* Co2Ni3Ag [P4/mmm, tetragonal]: PBEsol+DMFT largest persistent d-electron local moment in the paramagnet 1.297 μ_B, largest unscreened (instantaneous) d-shell local moment 1.754 μ_B, quasiparticle mass enhancement 3.105
* GaTiO [P4/nmm]: PBEsol+DMFT largest persistent d-electron local moment in the paramagnet 0.171 μ_B, largest unscreened (instantaneous) d-shell local moment 1.567 μ_B, quasiparticle mass enhancement 1.217
* kagome FeGe, biaxially strained by +3% in the (10-10) plane: PBEsol+DMFT largest persistent d-electron local moment in the paramagnet 1.634 μ_B, largest unscreened (instantaneous) d-shell local moment 2.215 μ_B
* SrMnSn [P4/nmm, tetragonal], constrained to the BaMnSn lattice: PBEsol+DMFT largest persistent d-electron local moment in the paramagnet 4.737 μ_B, largest unscreened (instantaneous) d-shell local moment 4.768 μ_B
* 1T-NbSe2: PBEsol+DMFT largest persistent d-electron local moment in the paramagnet 0.157 μ_B, largest unscreened (instantaneous) d-shell local moment 1.714 μ_B, quasiparticle mass enhancement 1.133
* PdNiP [P-62m, hexagonal], constrained to the FeNiP lattice: PBEsol+DMFT largest persistent d-electron local moment in the paramagnet 0.054 μ_B, largest unscreened (instantaneous) d-shell local moment 0.967 μ_B, quasiparticle mass enhancement 1.114
* half-Heusler NbRuSb [F-43m, cubic]: PBEsol+DMFT largest persistent d-electron local moment in the paramagnet 0.060 μ_B, largest unscreened (instantaneous) d-shell local moment 1.701 μ_B
* NiPt2Cu [Pmmm, orthorhombic]: PBEsol+DMFT largest persistent d-electron local moment in the paramagnet 0.398 μ_B, largest unscreened (instantaneous) d-shell local moment 1.055 μ_B, quasiparticle mass enhancement 1.478
* NiP2O6 [C2/m, monoclinic], constrained to the NiV2O6 lattice: PBEsol+DMFT largest persistent d-electron local moment in the paramagnet 1.859 μ_B, largest unscreened (instantaneous) d-shell local moment 1.898 μ_B
* L12 Fe3Ga: PBEsol+DMFT largest persistent d-electron local moment in the paramagnet 1.768 μ_B, largest unscreened (instantaneous) d-shell local moment 2.320 μ_B
* CaYRh2 [Fm-3m], on the lattice of CaYPt2: PBEsol+DMFT largest persistent d-electron local moment in the paramagnet 0.042 μ_B, largest unscreened (instantaneous) d-shell local moment 1.086 μ_B, quasiparticle mass enhancement 1.070
* Y2Mn2FeCoGe4 [C222, orthorhombic]: PBEsol+DMFT largest persistent d-electron local moment in the paramagnet 2.996 μ_B, largest unscreened (instantaneous) d-shell local moment 3.277 μ_B
* MnCoTe [F-43m], +3% uniaxial strain along [111]: PBEsol+DMFT largest persistent d-electron local moment in the paramagnet 3.717 μ_B, largest unscreened (instantaneous) d-shell local moment 3.831 μ_B
* HfNb5C3N3 [P3m1]: PBEsol+DMFT largest persistent d-electron local moment in the paramagnet 0.097 μ_B, largest unscreened (instantaneous) d-shell local moment 1.654 μ_B, quasiparticle mass enhancement 1.063
* NiSi2P3 [Imm2, orthorhombic], +3% [100] uniaxial strain, lateral dimensions fixed: PBEsol+DMFT largest persistent d-electron local moment in the paramagnet 0.121 μ_B, largest unscreened (instantaneous) d-shell local moment 0.993 μ_B, quasiparticle mass enhancement 1.317
* Nb3Mo [Cmcm]: PBEsol+DMFT largest persistent d-electron local moment in the paramagnet 0.128 μ_B, largest unscreened (instantaneous) d-shell local moment 1.763 μ_B, quasiparticle mass enhancement 1.107
* CaRu3SnGe [P-6m2, hexagonal]: PBEsol+DMFT largest persistent d-electron local moment in the paramagnet 0.363 μ_B, largest unscreened (instantaneous) d-shell local moment 1.508 μ_B, quasiparticle mass enhancement 1.466
* Nb6C2O3N [Cm]: PBEsol+DMFT largest persistent d-electron local moment in the paramagnet 0.102 μ_B, largest unscreened (instantaneous) d-shell local moment 1.639 μ_B, quasiparticle mass enhancement 1.091
* NbRh [Cmmm, orthorhombic]: PBEsol+DMFT largest persistent d-electron local moment in the paramagnet 0.140 μ_B, largest unscreened (instantaneous) d-shell local moment 1.738 μ_B, quasiparticle mass enhancement 1.153
* KAg2RhF6 [R-3]: PBEsol+DMFT (remark: doubtful: the run may have ended in a false, metastable or unconverged electronic or spin state) largest persistent d-electron local moment in the paramagnet 0.141 μ_B
* Nb2CuCS2 [P3m1, trigonal]: PBEsol+DMFT largest persistent d-electron local moment in the paramagnet 0.090 μ_B, largest unscreened (instantaneous) d-shell local moment 1.674 μ_B, quasiparticle mass enhancement 1.066
* NiTe [Cmcm, orthorhombic]: PBEsol+DMFT largest persistent d-electron local moment in the paramagnet 0.089 μ_B, largest unscreened (instantaneous) d-shell local moment 0.990 μ_B, quasiparticle mass enhancement 1.393
* MoV2N [P4/nmm, tetragonal]: PBEsol+DMFT largest persistent d-electron local moment in the paramagnet 0.221 μ_B, largest unscreened (instantaneous) d-shell local moment 1.900 μ_B, quasiparticle mass enhancement 1.269
* TiTaW4 [Cmmm, orthorhombic]: PBEsol+DMFT largest persistent d-electron local moment in the paramagnet 0.082 μ_B, largest unscreened (instantaneous) d-shell local moment 1.584 μ_B, quasiparticle mass enhancement 1.027
* ScPtNiSn [F-43m]: PBEsol+DMFT largest persistent d-electron local moment in the paramagnet 0.115 μ_B, largest unscreened (instantaneous) d-shell local moment 0.953 μ_B, quasiparticle mass enhancement 1.233
* RhBr3 [C2/m, monoclinic], P = 2 GPa: PBEsol+DMFT largest persistent d-electron local moment in the paramagnet 0.047 μ_B, largest unscreened (instantaneous) d-shell local moment 1.131 μ_B
* TiAg [P4/mmm, tetragonal]: PBEsol+DMFT largest persistent d-electron local moment in the paramagnet 0.452 μ_B, largest unscreened (instantaneous) d-shell local moment 1.738 μ_B, quasiparticle mass enhancement 1.401
* Nb2VS3 [R32]: PBEsol+DMFT largest persistent d-electron local moment in the paramagnet 0.756 μ_B, largest unscreened (instantaneous) d-shell local moment 2.061 μ_B, quasiparticle mass enhancement 1.438
* LiVCoAl [F-43m, cubic], biaxially strained by -1.2% in the (001) plane: PBEsol+DMFT largest persistent d-electron local moment in the paramagnet 0.053 μ_B, largest unscreened (instantaneous) d-shell local moment 1.924 μ_B
* La2Pd2PSbO2 [P4mm, tetragonal], constrained to the La2Pd2PAsO2 lattice: PBEsol+DMFT largest persistent d-electron local moment in the paramagnet 0.023 μ_B, largest unscreened (instantaneous) d-shell local moment 0.709 μ_B, quasiparticle mass enhancement 1.009
* Hf4Ni4AlGaSb2 [I-4]: PBEsol+DMFT largest persistent d-electron local moment in the paramagnet 0.000 μ_B, largest unscreened (instantaneous) d-shell local moment 1.008 μ_B
* TiGe3C4 [R3m, rhombohedral]: PBEsol+DMFT largest persistent d-electron local moment in the paramagnet 0.000 μ_B, largest unscreened (instantaneous) d-shell local moment 1.454 μ_B